Simulation summary

Crystal  Space group  Case  Functional  Remark  Result
α-aluminum oxide  R-3c  oxygen vacancy, net charge 0 e  r2SCAN  the vacancy's electrons may be shared out unevenly  average Bader charge of 2 Al atoms 1.8 Å from the defect center 1.83 e; average Bader charge of 2 Al atoms 2.0 Å from the defect center 2.44 e; average Bader charge of 2 O atoms 2.5 Å from the defect center -1.70 e; average Bader charge of 2 O atoms 2.6 Å from the defect center -1.70 e; average Bader charge of 4 O atoms 2.7 Å from the defect center -1.68 e; average Bader charge of 4 O atoms 2.9 Å from the defect center -1.68 e
clean AlN(10-10)  -  surface Al atom (bonded to 3 N, and to C of the adsorbate; 0.1 Å below the adsorbate-free surface's top heavy atom) beside intact adsorbed CO, areal coverage of 1.08 per square nanometer  r2SCAN on r2SCAN+rVV10 geometries  -  ground-state Bader charge of Al 2.39 e; net Bader charge of the core-ionized aluminum atom, core-hole charge included 2.64 e
monoclinic HfO2(001) film with Ti3AlC(001) top and bottom electrodes  -  Al atom (bonded to 1 O at 1.87 Å and 8 Ti at 2.76 to 3.04 Å; in the electrode's outer plane) in a stack  r2SCAN  one small model of the interface; the stack's own moments are left out  ground-state Bader charge of Al -0.36 e
clean NiAl(110)  -  surface Al atom (bonded to 2 Ni and Al, and to 2 F and Cl of the adsorbate; 1.5 Å above the adsorbate-free surface's top heavy atom) beside reacted ClF3 (split into Cl (on Al and Ni) and 3 × F (on Al)), areal coverage of 1.08 per square nanometer  r2SCAN on r2SCAN+rVV10 geometries  other products may be lower  ground-state Bader charge of Al 2.14 e; net Bader charge of the core-ionized aluminum atom, core-hole charge included 1.75 e
Al atom inserted into amorphous SiOCN containing 11% H  -  defect charge +1, ensemble average over cells  r2SCAN  the glass is a bond-switching model  Bader atomic charge of Al at the TS of the hop 2.11 e; total spin magnetic moment at the top of the migration barrier 0 Bohr magnetons; distance from Al to its nearest atom at the transition state of migration 1.68 angstrom; strain energy of the amorphous host at the migration saddle point 4.73 eV
amorphous Al2O3 sandwiched between two Pt(111) electrodes  -  Al atom (bonded to 6 O at 1.86 to 2.12 Å; 3.4 Å into the amorphous Al2O3 from the electrode's outer plane) in a stack  r2SCAN  one small model of the interface  ground-state Bader charge of Al 2.59 e; increase in electron population on the core-hole atom from states within about 1 eV of the Fermi energy 0.00
Al atom inserted into amorphous Ru50Zr50  -  relaxation started from the biggest holes in the network, averaged over sites  r2SCAN  a learned potential made the glass  Bader effective charge of Al at its stable site, positive for electron loss 0.87 e; volume enclosed by the zero-flux surfaces around Al at its equilibrium site 11.8 Å³; magnetic moment of Al at rest (not at a saddle point) 0.0 Bohr magnetons; shortest Al–X distance (X = any atom), relaxed geometry 2.53 angstrom
bare RuAl(110)  -  surface Al atom (bonded to 6 Ru and 3 Al, and to 2 C of the adsorbate; 0.3 Å below the adsorbate-free surface's top heavy atom) beside reacted HfCp(NMe2)3 (split into C11H22HfN3 (on Al and Ru) and H (on Ru)), coverage 1.00 per nm²  r2SCAN on r2SCAN+rVV10 geometries  other products may be lower  ground-state Bader charge of Al 2.07 e; net Bader charge of the core-ionized aluminum atom, core-hole charge included 0.86 e
silicon carbide  P63mc  substitutional Al on the C site at the (4,1) stacking fault on the (0001) plane, 4H polytype, Zhdanov stacking sequence running towards the silicon face, in the -1 charge state  r2SCAN (VASP)  -  net atomic charge of Al from Bader analysis, site nearest the fault plane 2.0 e; minimum Al–Si separation for the site nearest the fault plane 2.175 angstrom; off-site shift Δr(Al) at the site closest to the fault 0.01 angstrom; net atomic charge of Al from Bader analysis, far from the fault 2.0 e; distance from Al to its nearest Si neighbor in the bulk-like region far from the fault 2.169 angstrom; distance of the Al atom from its ideal site in the bulk-like region far from the fault 0.01 angstrom
pristine am-InGaZnO4 surface  -  Al atom (bonded to 2 C and Cl, and to O of the surface) of intact adsorbed AlMe2Cl, areal coverage of 0.86 per square nanometer  r2SCAN on r2SCAN+rVV10 geometries  one small patch, and a learned potential made the glass; at best metastable, as a reacted form is lower  ground-state Bader charge of Al 2.32 e; net Bader charge of the core-ionized aluminum atom, core-hole charge included 2.44 e; adsorbate Bader electron gain in the core-hole state (overstates charge transfer) 0.20
bare (0001) β-Si3N4  -  Al atom (bonded to 3 N of the surface) of reacted AlMe2Cl (split into Al (on N), 2 × CH3 (on Si) and Cl (on Si)), areal coverage of 0.67 per square nanometer  r2SCAN on r2SCAN+rVV10 geometries  the surface is metastable, as it has a lower form; other products may be lower  ground-state Bader charge of Al 2.37 e; net Bader charge of the core-ionized aluminum atom, core-hole charge included 2.51 e; adsorbate Bader electron gain in the core-hole state (overstates charge transfer) 0.73
adsorbate-free W(110)  -  Al atom (in CH3Al; bonded to C, and to 4 W of the surface) of reacted AlMe3 (split into CH3Al (on W) and 2 × CH3 (on W)), areal coverage of 0.88 per square nanometer  r2SCAN on r2SCAN+rVV10 geometries  other products may be lower  ground-state Bader charge of Al 1.50 e; net Bader charge of the core-ionized aluminum atom, core-hole charge included 0.25 e; adsorbate Bader electron gain in the core-hole state (overstates charge transfer) 2.08
Al atom inserted into amorphous Ta50C25N25  -  relaxation started from the biggest holes in the network, averaged over sites  r2SCAN  a learned potential made the glass  QB(Al) at the TS of the lowest-Ea hop 1.84 e; Bader volume of Al at the transition state of the easiest hop 7.0 Å³; m_Al at the transition state (TS) of the lowest-barrier hop 0.0 Bohr magnetons; distance from Al to its nearest atom at the easiest hop's saddle 1.87 angstrom
Al/1H-NbS2 monolayer with one upper-face S monovacancy (one Al atom, no substrate)  -  adatom arriving from the upper side, at its relaxed position  rev-vdW-DF2  -  Al Bader charge 1.07 e; Hirshfeld magnetic moment of Al 0.00 Bohr magnetons; total magnetic moment 0 Bohr magnetons; shortest aluminum–sulfur distance 2.29 angstrom; shortest aluminum–niobium distance 2.71 angstrom
zinc-blende aluminum arsenide  -  arsenic vacancy, charge -1, atom: Al with 3 As at 2.48 to 2.68 Å and 1 Al at 2.86 Å, 2.1 Å from the defect  r2SCAN  the vacancy's electrons may be shared out unevenly  ground-state Bader charge of Al 1.31 e; Bader charge difference Δq of Al (defective minus pristine crystal) -0.68 e
an extra Al atom in amorphous W39Si23N38  -  relaxed from the largest voids, mean over sites  r2SCAN  a learned potential made the glass  QB(Al) at the TS of the lowest-Ea hop 2.24 e; Bader volume of Al at the transition state of the easiest hop 5.3 Å³; m_Al at the transition state (TS) of the lowest-barrier hop 0.0 Bohr magnetons; distance from Al to its nearest atom at the easiest hop's saddle 1.85 angstrom
ordered Hf0.5Zr0.5O2  Pc  aluminum–carbon complex (Al(Hf)–C(O)), polar orthorhombic phase, Hf and Zr in alternate (001) planes, charge +3, on the O site with 2 Hf at 2.04 to 2.13 Å and 1 Zr at 2.17 Å, atom: Al with 4 O at 1.80 to 1.93 Å, 1 C at 1.96 Å, 1 Hf at 2.89 Å and 1 Zr at 2.91 Å, part of the defect  r2SCAN  -  ground-state Bader charge of Al 2.47 e
dimolybdenum nitride  I41/amd  molybdenum-site aluminum  r2SCAN  -  net Bader charge of aluminum 1.87 e; magnetic moment on the Al atom 0.0 Bohr magnetons; relaxation volume -0.8 Å³; closest Al-N contact 1.96 angstrom
an extra Al atom in amorphous W50Si20N30  -  relaxed from the largest voids, mean over sites  r2SCAN  a learned potential made the glass  Bader effective charge of Al at its stable site, positive for electron loss 2.27 e; volume enclosed by the zero-flux surfaces around Al at its equilibrium site 4.4 Å³; magnetic moment of Al at rest (not at a saddle point) 0.0 Bohr magnetons; shortest Al–X distance (X = any atom), relaxed geometry 1.92 angstrom
diniobium nitride  P-31m  diffusion of interstitial aluminum  r2SCAN  -  q_Bader(Al) at the transition state 0.55 e; magnetic moment of Al at the transition state 0.0 Bohr magnetons; defect relaxation volume in the saddle-point configuration 15.5 Å³; shortest Al–Nb separation in the transition-state geometry 2.24 angstrom; shortest Al–N separation in the transition-state geometry 2.72 angstrom